Simulation summary

| Compound | Symmetry | Method | Result |
|---|---|---|---|
| Ag2MgSiTe4 | I-4 | r2SCAN+rVV10 | BTE-calculated LTC along the a axis at 300 K using r2SCAN 0.93 W/m·K; BTE-calculated b-direction phonon thermal conductivity κph at 300 K in r2SCAN 0.93 W/m·K; κph ∥ c (300 K, BTE, r2SCAN) 0.83 W/m·K; MFP below which phonons contribute 50% of κ_lat at 300 K (r²SCAN, BTE) 37.3 nm; r2SCAN-BTE orientationally averaged lattice thermal conductivity at 300 K in the isotopically pure limit 0.91 W/m·K; τ_4ph⁻¹/τ_tot⁻¹ for heat-carrying modes (r2SCAN-BTE, T = 300 K) 27.3 % |
| Y6As5 | #12 | r2SCAN | mass per unit volume 5.21 g/cm^3; decomposition energy (negative if stable) 20 meV per atom; cohesion energy 5.19 eV per atom; DOS(EF) 0.25 per eV per atom |